Relaxed structures from a DFT study of interstitial H in amorphous In-Ga-Sn-Zn oxide (In:Ga:Sn:Zn = 2:1:1:2)

They can include metastable forms and reference structures, such as a clean host or a free molecule. Learned potentials proposed many of the starting structures, and made any amorphous part.

A periodic cell (Ga10HIn20O85Sn10Zn20, charge +1), relaxed in r2SCAN:
146
Lattice="12.1761 0 0 0 12.1761 0 0 0 12.1761" pbc="T T T"
O 8.69 9.059 0.017
O 9.012 0.073 0.105
Zn 3.147 5.339 0.183
O 0.333 0.374 0.283
In 9.895 2.304 0.406
Ga 6.582 3.742 0.434
O 4.75 3.818 0.414
O 3.126 11.748 0.654
O 7.579 2.261 0.946
Zn 9.778 10.596 0.884
O 2.251 2.366 1.012
In 7.102 0.128 1.129
O 1.564 8.059 1.068
Ga 6.042 6.684 1.247
Zn 0.657 3.529 1.305
O 1.483 5.229 1.25
In 9.43 5.886 1.448
O 7.157 5.224 1.47
O 4.225 6.479 1.49
Zn 3.542 8.315 1.476
O 11.114 7.169 1.567
Zn 12.121 9.186 1.621
Ga 3.865 2.907 1.715
O 6.624 8.381 1.683
O 9.759 3.891 1.983
O 5.604 11 1.98
O 10.339 1.254 2.123
O 4.666 1.419 2.439
Sn 0.691 6.641 2.386
O 8.442 10.732 2.446
In 0.119 0.563 2.474
O 11.48 10.795 2.482
Sn 3.812 11.672 2.584
Zn 8.157 2.766 2.791
Zn 8.306 8.688 2.753
O 3.202 9.696 2.812
O 0.367 2.7 3.119
O 3.444 3.874 3.207
O 8.606 6.77 3.169
O 7.168 0.717 3.278
Zn 3.982 5.694 3.403
O 2.159 0.494 3.472
O 6.478 3.42 3.575
O 0.493 8.449 3.564
In 9.339 0.21 3.662
O 2.333 6.684 3.753
In 6.591 10.839 3.827
O 11.826 5.607 3.886
In 10.806 3.588 3.986
O 5.612 6.583 3.963
In 7.242 5.326 4.073
O 9.894 8.863 4.181
Sn 5.65 1.715 4.286
In 2.162 2.662 4.299
O 9.179 2.219 4.42
Sn 2.363 8.725 4.436
In 11.7 10.19 4.491
O 4.733 11.786 4.499
O 11.283 0.196 4.606
O 7.092 9.019 4.684
O 9.249 4.823 4.825
In 10.088 6.767 4.793
O 1.533 10.392 5.205
Ga 5.728 7.895 5.256
O 8.318 11.352 5.252
O 3.946 1.974 5.434
O 4.094 8.67 5.435
In 1.079 5.918 5.494
In 2.716 12.064 5.561
O 1.546 3.963 5.779
Sn 8.88 9.449 5.836
O 6.791 1.683 6.057
In 8.411 3.286 6.118
O 6.951 4.803 6.11
Ga 11.365 1.261 6.157
O 11.039 3.093 6.191
O 1.691 7.756 6.176
O 1.055 1.119 6.437
O 10.859 9.789 6.421
O 11.386 6.529 6.514
O 8.8 7.544 6.547
O 4.114 5.592 6.55
Zn 3.524 7.464 7.029
In 7.894 0.083 7.147
Zn 2.991 4.124 7.1
O 6.014 7.54 7.074
Zn 0.011 8.189 7.15
Zn 5.043 1.993 7.248
O 10.167 0.423 7.338
Zn 0.033 4.134 7.583
Sn 5.849 5.437 7.646
O 7.991 10.054 7.552
O 2.966 11.794 7.59
H 4.692 11.798 7.568
O 5.559 0.053 7.776
O 8.634 2.819 8.106
O 1.621 5.304 8.089
Zn 10.07 6.414 8.081
O 3.283 2.518 8.165
In 11.193 10.915 8.191
O 5.854 3.468 8.337
Sn 7.618 8.164 8.305
Sn 1.754 1.164 8.411
O 3.407 8.458 8.639
O 0.331 9.296 8.576
O 7.422 6.163 8.785
In 2.24 10.156 8.818
O 0.23 2.548 8.853
O 10.781 4.812 8.928
Zn 10.384 2.828 8.983
O 9.475 7.954 9.149
O 4.554 5.856 9.229
O 0.722 11.809 9.221
O 7.697 0.457 9.26
Ga 2.699 5.623 9.506
Sn 7.263 2.629 9.567
O 6.443 8.985 9.798
In 5.72 11.869 9.872
O 3.835 11.111 10.031
O 10.328 11.113 10.036
In 4.673 7.756 10.137
Zn 3.985 2.779 10.15
O 2.336 1.542 10.437
Ga 9.122 0.185 10.456
O 5.626 1.753 10.458
O 9.391 2.079 10.536
Zn 0.98 3.15 10.586
O 2.655 4.19 10.697
Zn 7.723 5.934 10.672
Zn 11.158 5.264 10.83
O 12.014 7.046 10.766
O 7.303 4.06 10.946
O 2.765 6.857 10.937
O 1.742 9.715 11.014
In 10.239 8.178 11.082
Zn 12.132 11.136 11.085
Ga 1.292 7.927 11.378
O 9.46 6.122 11.551
O 6.295 7.033 11.565
Ga 3.376 10.394 11.61
O 6.544 11.122 11.626
O 11.675 3.542 11.84
Sn 6.722 9.131 11.93
O 4.504 9.003 12.007
Ga 2.033 0.905 12.113
O 11.306 9.684 12.117

A periodic cell (Ga10HIn20O85Sn10Zn20, charge +1), relaxed in HSE06:
146
Lattice="12.1761 0 0 0 12.1761 0 0 0 12.1761" pbc="T T T"
O 8.981 0.066 0.089
Zn 3.129 5.348 0.187
O 0.358 0.362 0.306
In 9.888 2.305 0.415
Ga 6.591 3.73 0.421
O 4.764 3.801 0.418
O 3.143 11.746 0.665
Zn 9.739 10.586 0.858
O 7.575 2.25 0.954
O 2.263 2.369 1.016
In 7.106 0.111 1.137
O 1.553 8.057 1.066
Ga 6.047 6.678 1.22
Zn 0.664 3.53 1.313
O 1.476 5.237 1.274
O 7.157 5.218 1.445
In 9.428 5.874 1.464
O 4.235 6.482 1.483
Zn 3.537 8.315 1.468
O 11.106 7.151 1.579
O 6.641 8.37 1.648
Zn 12.117 9.194 1.614
Ga 3.88 2.901 1.715
O 9.762 3.885 1.99
O 5.61 11.012 2.005
O 10.329 1.233 2.11
Sn 0.681 6.651 2.39
In 0.109 0.561 2.483
O 4.664 1.417 2.461
O 8.447 10.736 2.454
O 11.511 10.794 2.502
Sn 3.816 11.671 2.597
Zn 8.162 2.762 2.797
Zn 8.27 8.677 2.79
O 3.206 9.698 2.814
O 0.361 2.691 3.129
O 3.458 3.873 3.2
O 8.598 6.749 3.18
O 7.168 0.718 3.288
Zn 3.978 5.705 3.391
O 2.167 0.497 3.481
O 6.502 3.413 3.614
O 0.497 8.447 3.564
In 9.338 0.211 3.667
O 2.325 6.693 3.74
In 6.592 10.858 3.844
O 11.818 5.614 3.888
In 10.808 3.589 4.005
O 5.619 6.575 3.978
In 7.238 5.323 4.097
O 9.89 8.847 4.197
Sn 5.652 1.711 4.291
In 2.176 2.669 4.279
O 9.191 2.216 4.431
Sn 2.362 8.723 4.425
In 11.703 10.186 4.489
O 4.729 11.786 4.503
O 11.274 0.193 4.605
O 7.087 9.033 4.677
O 9.249 4.813 4.837
In 10.074 6.758 4.805
O 1.537 10.385 5.191
Ga 5.729 7.901 5.253
O 8.32 11.346 5.256
O 3.957 1.979 5.424
O 4.088 8.657 5.419
In 1.064 5.92 5.476
In 2.7 12.061 5.564
O 1.572 3.982 5.744
Sn 8.886 9.452 5.838
O 6.796 1.659 6.059
In 8.385 3.271 6.113
O 6.963 4.809 6.125
Ga 11.365 1.258 6.152
O 11.072 3.089 6.18
O 1.695 7.742 6.153
O 10.857 9.81 6.414
O 1.048 1.099 6.452
O 11.386 6.546 6.508
O 8.799 7.56 6.547
O 4.129 5.596 6.566
Zn 3.524 7.473 7.024
Zn 2.99 4.128 7.088
O 6.027 7.543 7.064
Zn 0.029 8.216 7.117
In 7.9 0.066 7.15
Zn 5.034 1.981 7.247
O 10.166 0.415 7.326
O 7.99 10.045 7.544
Zn 0.046 4.125 7.598
Sn 5.849 5.445 7.645
O 2.964 11.799 7.585
H 4.693 11.795 7.584
O 5.556 0.048 7.792
O 8.63 2.833 8.104
O 1.631 5.293 8.093
Zn 10.091 6.418 8.086
O 3.272 2.512 8.163
In 11.212 10.934 8.187
O 5.854 3.474 8.316
Sn 7.619 8.159 8.298
Sn 1.753 1.163 8.411
O 0.35 9.326 8.543
O 3.409 8.473 8.636
O 7.404 6.171 8.785
In 2.25 10.169 8.824
O 0.236 2.539 8.854
O 10.795 4.815 8.941
Zn 10.377 2.848 9.001
O 4.55 5.867 9.223
O 9.46 7.938 9.157
O 0.736 11.815 9.219
O 7.699 0.474 9.254
Sn 7.249 2.637 9.54
Ga 2.705 5.616 9.509
O 6.442 8.966 9.787
In 5.718 11.887 9.883
O 3.842 11.117 10.034
O 10.345 11.152 10.021
Zn 3.967 2.771 10.148
In 4.666 7.76 10.122
Ga 9.125 0.203 10.448
O 2.33 1.535 10.447
O 5.627 1.763 10.43
O 9.407 2.081 10.551
Zn 0.978 3.133 10.59
O 2.651 4.192 10.702
Zn 7.718 5.926 10.671
Zn 11.151 5.274 10.848
O 12.003 7.063 10.779
O 7.31 4.041 10.931
O 2.754 6.86 10.926
O 1.747 9.719 11.018
In 10.226 8.171 11.084
Zn 12.126 11.142 11.095
Ga 1.291 7.933 11.376
O 6.286 7.036 11.548
O 9.451 6.124 11.574
Ga 3.382 10.4 11.609
O 6.508 11.114 11.634
O 11.678 3.54 11.85
Sn 6.711 9.124 11.905
O 4.499 9 11.994
Ga 2.047 0.903 12.13
O 8.669 9.078 12.131
O 11.281 9.684 12.117

A periodic cell (Ga10HIn20O85Sn10Zn20, charge +1), relaxed in r2SCAN:
146
Lattice="12.1761 0 0 0 12.1761 0 0 0 12.1761" pbc="T T T"
O 8.691 9.058 0.039
O 9.016 0.062 0.1
Zn 3.128 5.351 0.191
O 0.329 0.38 0.275
In 9.899 2.283 0.374
Ga 6.586 3.743 0.431
O 4.752 3.81 0.39
O 3.112 11.745 0.644
O 7.594 2.264 0.941
Zn 9.786 10.6 0.904
O 2.24 2.371 1.007
In 7.11 0.142 1.128
O 1.557 8.059 1.074
Zn 0.639 3.531 1.305
O 1.474 5.229 1.272
Ga 6.038 6.686 1.263
O 7.151 5.221 1.485
In 9.437 5.886 1.452
O 4.219 6.474 1.496
Zn 3.535 8.309 1.484
O 11.109 7.182 1.576
Zn 12.117 9.193 1.637
Ga 3.857 2.912 1.696
O 6.62 8.386 1.695
O 9.773 3.893 1.981
O 5.6 11.007 1.953
O 10.322 1.25 2.121
O 4.67 1.418 2.406
Sn 0.683 6.649 2.398
In 0.113 0.576 2.469
O 8.451 10.734 2.474
O 11.471 10.808 2.494
Sn 3.805 11.672 2.565
Zn 8.321 8.69 2.749
Zn 8.184 2.783 2.778
O 3.204 9.696 2.814
O 0.362 2.701 3.122
O 3.466 3.866 3.203
O 8.607 6.779 3.171
O 7.167 0.711 3.279
Zn 3.967 5.695 3.413
O 2.163 0.491 3.451
O 6.497 3.415 3.566
O 0.488 8.469 3.57
In 9.339 0.232 3.695
O 2.325 6.698 3.759
In 6.589 10.829 3.791
O 11.809 5.631 3.899
In 10.808 3.615 3.997
O 5.603 6.595 3.963
In 7.231 5.332 4.065
Sn 5.635 1.722 4.25
O 9.895 8.877 4.207
In 2.163 2.665 4.301
O 9.177 2.237 4.428
Sn 2.357 8.736 4.444
In 11.698 10.206 4.507
O 4.739 11.784 4.478
O 11.293 0.216 4.63
O 7.085 9.039 4.696
O 9.228 4.832 4.838
In 10.067 6.777 4.814
O 1.535 10.409 5.214
Ga 5.723 7.903 5.261
O 8.314 11.389 5.303
O 3.949 1.971 5.413
O 4.09 8.681 5.443
In 1.057 5.935 5.512
In 2.753 12.066 5.543
O 1.593 4.005 5.747
Sn 8.87 9.471 5.852
O 6.731 1.677 6.043
Ga 11.491 1.322 6.136
In 8.364 3.276 6.104
O 6.907 4.79 6.096
O 11.12 3.143 6.151
O 1.677 7.775 6.185
O 1.179 1.187 6.39
O 10.826 9.866 6.443
O 11.369 6.557 6.531
O 4.106 5.606 6.565
O 8.786 7.566 6.554
Zn 3.515 7.471 7.033
Zn 2.969 4.145 7.109
O 6.006 7.535 7.077
In 7.571 12.165 7.137
Zn 5.031 2.063 7.23
Zn 12.164 8.203 7.17
O 10.451 0.649 7.516
O 7.908 10.043 7.546
Zn 12.164 4.175 7.638
O 2.992 11.788 7.584
H 4.541 11.877 7.646
Sn 5.837 5.436 7.653
O 5.466 0.085 7.817
O 8.631 2.809 8.07
O 1.602 5.322 8.098
Zn 10.054 6.383 8.113
O 3.311 2.551 8.178
In 11.248 10.988 8.195
Sn 7.605 8.149 8.311
Sn 1.802 1.181 8.414
O 5.88 3.477 8.359
O 3.41 8.455 8.649
O 0.336 9.33 8.565
O 0.284 2.549 8.844
Zn 10.428 2.465 8.782
O 7.415 6.152 8.788
In 2.251 10.154 8.824
O 10.731 4.759 8.91
O 7.677 0.42 9.229
O 4.544 5.848 9.245
O 9.46 7.946 9.157
O 0.789 11.823 9.248
Ga 2.685 5.633 9.514
Sn 7.319 2.64 9.571
O 6.443 8.964 9.814
In 5.691 11.918 9.926
O 3.833 11.105 10.045
O 10.339 11.097 10.031
Zn 4.017 2.822 10.185
In 4.67 7.748 10.152
Ga 9.094 0.133 10.444
O 2.383 1.559 10.441
O 5.668 1.788 10.489
O 9.378 2.03 10.486
Zn 0.976 3.153 10.589
O 2.642 4.204 10.71
Zn 7.719 5.94 10.678
Zn 11.106 5.223 10.78
O 12 7.026 10.763
O 2.756 6.865 10.946
O 7.339 4.064 10.96
O 1.729 9.703 11.016
In 10.235 8.174 11.09
Zn 12.138 11.125 11.095
Ga 1.269 7.916 11.387
O 9.455 6.124 11.557
O 6.292 7.027 11.582
Ga 3.358 10.379 11.616
O 6.571 11.123 11.623
O 11.664 3.521 11.841
Sn 6.722 9.128 11.938
O 4.502 9.003 12.017
Ga 2.029 0.912 12.102
O 11.306 9.68 12.129

A periodic cell (Ga10HIn20O85Sn10Zn20, charge +1), relaxed in HSE06:
146
Lattice="12.1761 0 0 0 12.1761 0 0 0 12.1761" pbc="T T T"
O 8.989 0.053 0.078
Zn 3.098 5.366 0.196
O 0.35 0.371 0.297
In 9.887 2.273 0.373
Ga 6.601 3.728 0.415
O 4.771 3.781 0.38
O 3.125 11.742 0.653
O 7.597 2.25 0.945
Zn 9.749 10.591 0.886
O 2.248 2.377 1.007
In 7.118 0.126 1.135
O 1.543 8.057 1.073
Ga 6.042 6.676 1.24
Zn 0.637 3.53 1.314
O 1.455 5.236 1.291
O 7.148 5.212 1.464
In 9.438 5.873 1.471
O 4.226 6.472 1.486
Zn 3.526 8.304 1.477
O 11.099 7.173 1.592
Zn 12.105 9.199 1.637
Ga 3.872 2.903 1.687
O 6.633 8.373 1.667
O 9.778 3.886 1.99
O 5.605 11.02 1.97
O 10.303 1.228 2.11
O 4.667 1.413 2.42
Sn 0.671 6.662 2.402
In 0.098 0.574 2.478
O 8.456 10.736 2.489
O 11.495 10.809 2.519
Sn 3.807 11.668 2.574
Zn 8.195 2.777 2.782
Zn 8.287 8.676 2.789
O 3.208 9.697 2.816
O 0.355 2.689 3.13
O 3.483 3.863 3.183
O 8.6 6.757 3.182
O 7.168 0.71 3.286
Zn 3.96 5.703 3.401
O 2.171 0.491 3.451
O 6.525 3.403 3.603
O 0.491 8.472 3.575
In 9.337 0.236 3.713
O 2.318 6.712 3.739
In 6.592 10.841 3.794
O 11.798 5.641 3.897
In 10.809 3.62 4.016
O 5.609 6.583 3.976
In 7.227 5.326 4.085
Sn 5.633 1.717 4.246
O 9.89 8.863 4.229
In 2.18 2.672 4.274
O 9.188 2.234 4.446
Sn 2.357 8.735 4.434
In 11.703 10.206 4.512
O 4.737 11.78 4.478
O 11.291 0.221 4.634
O 7.081 9.05 4.688
In 10.051 6.768 4.829
O 9.224 4.822 4.854
O 1.544 10.406 5.204
Ga 5.724 7.904 5.258
O 8.304 11.386 5.318
O 3.958 1.973 5.395
O 4.086 8.666 5.426
In 1.039 5.937 5.49
In 2.75 12.067 5.54
O 1.644 4.037 5.692
Sn 8.875 9.476 5.858
O 6.712 1.648 6.042
Ga 11.533 1.339 6.123
O 11.185 3.157 6.131
In 8.324 3.255 6.098
O 6.912 4.793 6.108
O 1.684 7.759 6.16
O 1.212 1.191 6.393
O 10.816 9.9 6.44
O 11.373 6.577 6.521
O 4.122 5.61 6.588
O 8.79 7.582 6.561
Zn 3.516 7.48 7.028
Zn 2.961 4.153 7.098
O 6.019 7.534 7.068
Zn 0.016 8.223 7.143
In 7.466 12.108 7.128
Zn 5.019 2.069 7.228
O 10.546 0.678 7.53
O 7.878 10.025 7.531
O 3 11.795 7.579
Zn 12.16 4.186 7.673
Sn 5.839 5.441 7.657
H 4.49 11.893 7.674
O 5.429 0.083 7.842
O 8.641 2.812 8.057
O 1.611 5.315 8.103
Zn 10.068 6.398 8.115
O 3.308 2.554 8.184
In 11.284 11.01 8.191
O 5.898 3.483 8.341
Sn 7.6 8.141 8.309
Sn 1.811 1.189 8.415
O 0.366 9.363 8.526
O 3.417 8.471 8.646
Zn 10.437 2.406 8.766
O 7.396 6.159 8.791
In 2.269 10.169 8.832
O 0.302 2.549 8.85
O 10.737 4.783 8.921
O 7.672 0.413 9.204
O 4.542 5.856 9.246
O 9.439 7.939 9.17
O 0.821 11.833 9.249
Sn 7.329 2.644 9.546
Ga 2.69 5.626 9.518
O 6.438 8.946 9.809
In 5.685 11.941 9.947
O 10.361 11.133 10.011
In 4.663 7.751 10.142
O 3.841 11.111 10.055
Zn 4.012 2.822 10.2
Ga 9.084 0.132 10.425
O 2.387 1.557 10.454
O 5.686 1.801 10.464
O 9.373 2.019 10.483
Zn 0.976 3.139 10.601
O 2.636 4.211 10.72
Zn 7.714 5.932 10.68
Zn 11.088 5.227 10.792
O 11.983 7.044 10.777
O 7.356 4.045 10.946
O 2.74 6.872 10.934
O 1.73 9.707 11.021
In 10.218 8.165 11.097
Zn 12.131 11.128 11.108
Ga 1.261 7.924 11.386
O 9.444 6.127 11.584
O 6.283 7.03 11.57
Ga 3.36 10.381 11.619
O 6.54 11.115 11.634
O 11.655 3.508 11.85
Sn 6.71 9.12 11.918
O 4.496 8.998 12.007
Ga 2.041 0.91 12.118
O 11.28 9.68 12.132
O 8.669 9.077 12.163

A periodic cell (Ga10HIn20O85Sn10Zn20, charge +1), relaxed in r2SCAN:
146
Lattice="12.1761 0 0 0 12.1761 0 0 0 12.1761" pbc="T T T"
O 8.977 0.047 0.102
Zn 3.12 5.357 0.186
O 0.321 0.384 0.274
O 4.759 3.811 0.349
In 9.891 2.281 0.377
Ga 6.595 3.751 0.412
O 3.104 11.746 0.64
O 7.592 2.273 0.935
Zn 9.747 10.591 0.908
O 2.24 2.381 1.005
In 7.066 0.167 1.098
O 1.548 8.053 1.093
Zn 0.627 3.538 1.306
O 1.478 5.227 1.285
Ga 6.038 6.688 1.255
O 7.151 5.224 1.473
In 9.437 5.882 1.459
O 4.217 6.475 1.488
Zn 3.525 8.306 1.49
O 11.109 7.177 1.608
Ga 3.878 2.91 1.659
O 6.625 8.385 1.687
Zn 12.082 9.172 1.661
O 5.602 10.997 1.939
O 9.775 3.889 1.99
O 10.306 1.235 2.118
O 4.679 1.411 2.376
Sn 0.688 6.642 2.422
In 0.1 0.57 2.469
O 8.462 10.709 2.499
O 11.478 10.803 2.516
Sn 3.808 11.663 2.551
Zn 8.191 2.774 2.779
Zn 8.311 8.679 2.773
O 3.203 9.695 2.82
O 0.353 2.697 3.11
O 3.512 3.867 3.169
O 8.606 6.772 3.179
O 7.168 0.71 3.259
O 2.162 0.496 3.425
Zn 3.97 5.703 3.406
O 6.502 3.415 3.551
O 0.49 8.468 3.594
In 9.333 0.225 3.708
O 2.331 6.697 3.772
In 6.598 10.826 3.776
O 11.818 5.623 3.916
In 10.81 3.616 4.012
O 5.606 6.593 3.958
In 7.232 5.326 4.068
Sn 5.63 1.726 4.232
In 2.182 2.686 4.233
O 9.902 8.868 4.227
O 9.184 2.231 4.437
Sn 2.357 8.738 4.456
In 11.705 10.209 4.525
O 4.742 11.781 4.457
O 11.298 0.223 4.641
O 7.085 9.034 4.694
In 10.069 6.769 4.822
O 9.225 4.824 4.853
O 1.55 10.423 5.231
Ga 5.723 7.899 5.258
O 8.296 11.387 5.317
O 3.924 1.952 5.385
O 4.09 8.675 5.447
In 1.065 5.922 5.541
In 2.763 12.094 5.504
O 1.631 3.993 5.701
Sn 8.868 9.469 5.861
O 6.71 1.684 6.01
Ga 11.519 1.327 6.142
O 11.168 3.148 6.148
In 8.336 3.255 6.105
O 6.896 4.783 6.093
O 1.674 7.776 6.196
O 1.196 1.133 6.443
O 11.369 6.549 6.537
O 10.823 9.873 6.456
O 4.097 5.591 6.567
O 8.783 7.558 6.56
Zn 3.524 7.462 7.028
Zn 2.971 4.111 7.088
O 5.992 7.521 7.072
In 7.42 12.108 7.128
Zn 12.155 8.194 7.176
Zn 5.031 1.999 7.25
O 10.522 0.675 7.55
O 7.887 10.023 7.546
O 3.03 11.744 7.568
Zn 12.12 4.196 7.664
Sn 5.827 5.416 7.653
H 4.061 11.833 7.71
O 5.431 0.09 7.808
O 8.639 2.838 8.076
O 1.595 5.301 8.074
Zn 10.018 6.392 8.102
O 3.303 2.527 8.177
In 11.248 10.992 8.203
Sn 7.578 8.142 8.313
Sn 1.769 1.215 8.45
O 5.867 3.458 8.356
O 0.305 9.311 8.588
O 3.399 8.433 8.652
Zn 10.419 2.412 8.782
O 7.397 6.146 8.789
O 0.268 2.571 8.876
O 10.711 4.794 8.92
In 2.22 10.103 8.866
O 7.695 0.419 9.224
O 4.53 5.834 9.243
O 9.433 7.952 9.158
O 0.827 11.802 9.225
Ga 2.669 5.631 9.497
Sn 7.316 2.62 9.561
O 6.413 8.962 9.808
In 5.668 11.916 9.872
O 3.793 11.105 10.033
O 10.366 11.113 10.049
Zn 4.029 2.833 10.195
In 4.662 7.729 10.158
Ga 9.086 0.124 10.448
O 2.376 1.573 10.452
O 5.666 1.781 10.497
O 9.391 2.018 10.495
Zn 0.965 3.179 10.615
O 2.635 4.21 10.704
Zn 7.715 5.937 10.676
Zn 11.081 5.232 10.783
O 11.982 7.029 10.782
O 7.354 4.055 10.943
O 2.735 6.861 10.938
O 1.706 9.697 11.044
In 10.217 8.184 11.079
Zn 12.127 11.111 11.129
Ga 1.253 7.905 11.412
O 9.441 6.141 11.569
O 6.282 7.027 11.574
Ga 3.352 10.38 11.615
O 6.508 11.134 11.605
O 11.65 3.535 11.853
Sn 6.697 9.143 11.93
O 4.482 8.997 12.017
Ga 2.022 0.917 12.109
O 8.665 9.087 12.171
O 11.279 9.673 12.155

A periodic cell (Ga10HIn20O85Sn10Zn20, charge +1), relaxed in HSE06:
146
Lattice="12.1761 0 0 0 12.1761 0 0 0 12.1761" pbc="T T T"
O 8.948 0.041 0.089
Zn 3.093 5.369 0.189
O 0.348 0.369 0.299
O 4.774 3.785 0.346
In 9.881 2.28 0.383
Ga 6.605 3.74 0.397
O 3.126 11.746 0.646
O 7.592 2.263 0.939
Zn 9.702 10.578 0.889
O 2.25 2.386 1.005
In 7.067 0.156 1.102
O 1.532 8.051 1.091
Ga 6.04 6.681 1.23
Zn 0.63 3.537 1.316
O 1.462 5.235 1.304
O 7.148 5.219 1.449
In 9.432 5.87 1.478
O 4.224 6.475 1.478
Zn 3.514 8.304 1.481
O 11.098 7.162 1.623
Ga 3.891 2.903 1.656
O 6.636 8.374 1.655
Zn 12.068 9.176 1.665
O 9.775 3.884 1.999
O 5.61 11.01 1.961
O 10.297 1.217 2.107
O 4.679 1.408 2.392
Sn 0.676 6.653 2.425
In 0.092 0.569 2.479
O 8.469 10.707 2.516
O 11.508 10.805 2.542
Sn 3.813 11.661 2.56
Zn 8.195 2.769 2.785
Zn 8.275 8.665 2.812
O 3.205 9.697 2.818
O 0.35 2.687 3.12
O 3.522 3.867 3.155
O 8.597 6.751 3.192
O 7.172 0.713 3.263
O 2.172 0.497 3.425
Zn 3.965 5.713 3.393
O 6.522 3.407 3.589
O 0.491 8.469 3.597
In 9.335 0.229 3.718
O 2.324 6.711 3.752
In 6.606 10.845 3.785
O 11.808 5.631 3.918
In 10.811 3.617 4.03
O 5.613 6.586 3.971
In 7.227 5.323 4.092
Sn 5.63 1.72 4.232
In 2.196 2.693 4.214
O 9.899 8.851 4.249
Sn 2.356 8.739 4.445
O 9.193 2.229 4.451
In 11.71 10.21 4.53
O 4.742 11.78 4.456
O 11.295 0.226 4.644
O 7.081 9.048 4.688
In 10.055 6.76 4.837
O 9.224 4.815 4.866
O 1.559 10.42 5.215
Ga 5.725 7.903 5.255
O 8.294 11.386 5.328
O 3.929 1.95 5.367
O 4.085 8.662 5.428
In 1.051 5.926 5.519
In 2.759 12.097 5.498
O 1.672 4.024 5.657
Sn 8.875 9.474 5.866
O 6.703 1.663 6.006
Ga 11.541 1.334 6.136
In 8.303 3.24 6.099
O 11.219 3.154 6.134
O 6.907 4.792 6.109
O 1.68 7.763 6.173
O 1.212 1.129 6.449
O 11.372 6.564 6.533
O 10.818 9.902 6.452
O 4.113 5.594 6.588
O 8.786 7.574 6.566
Zn 3.526 7.471 7.023
Zn 2.966 4.118 7.081
O 6.003 7.525 7.064
In 7.393 12.084 7.13
Zn 0.002 8.213 7.151
Zn 5.027 1.99 7.253
O 7.879 10.012 7.538
O 10.567 0.686 7.553
O 3.035 11.741 7.554
Zn 12.124 4.203 7.689
Sn 5.829 5.423 7.657
H 4.049 11.824 7.705
O 5.436 0.084 7.823
O 8.636 2.828 8.063
O 1.605 5.295 8.079
Zn 10.028 6.402 8.105
O 3.299 2.522 8.177
In 11.274 11.01 8.203
O 5.878 3.464 8.338
Sn 7.575 8.139 8.309
Sn 1.771 1.222 8.448
O 0.327 9.339 8.555
O 3.395 8.444 8.652
Zn 10.419 2.395 8.779
O 7.379 6.156 8.789
O 0.28 2.571 8.878
O 10.712 4.801 8.93
In 2.231 10.117 8.871
O 7.699 0.421 9.217
O 4.527 5.844 9.243
O 9.413 7.941 9.171
O 0.852 11.811 9.214
Sn 7.314 2.621 9.539
Ga 2.675 5.626 9.502
O 6.406 8.948 9.798
In 5.668 11.926 9.88
O 3.8 11.108 10.035
O 10.39 11.15 10.04
In 4.652 7.733 10.145
Zn 4.018 2.825 10.202
Ga 9.088 0.133 10.441
O 2.371 1.568 10.462
O 5.675 1.785 10.468
O 9.393 2.017 10.502
Zn 0.966 3.163 10.625
O 2.631 4.214 10.71
Zn 7.708 5.93 10.676
Zn 11.066 5.236 10.797
O 11.966 7.047 10.792
O 7.36 4.038 10.927
O 2.719 6.867 10.93
O 1.706 9.705 11.048
In 10.199 8.172 11.088
Zn 12.119 11.108 11.151
Ga 1.245 7.913 11.411
O 9.43 6.138 11.594
O 6.271 7.032 11.559
Ga 3.355 10.386 11.612
O 6.474 11.126 11.613
O 11.646 3.526 11.862
Sn 6.683 9.136 11.908
O 4.475 8.994 12.005
Ga 2.037 0.914 12.125
O 8.64 9.103 12.115
O 11.248 9.667 12.164
